r2SCAN predicts that a (100)-oriented surface of Pd15UY4 (space group P4/mmm, No. 123) has an E_surf of 1.68 J/m2.